Compound & System & Functional & Remark & Energy of the relaxed post-impact slab and all outgoing species at rest, relative to the initial slab plus the isolated projectile [eV] \\
\hline
Si(100)-(2×1) with Br-saturated dimers (1 Br on each dimer Si) & one impact of a neutral 25 eV Kr atom, incident along the normal, aimed at a point 0.1 Å from the highest Si atom, on a line that passes 0.77 Å from Br 2.1 Å above the top and 0.10 Å from Si at the top, slab at 0 K & PBEsol on r2SCAN geometries & not checked against measurements; one trajectory, not a mean & 4.81 \\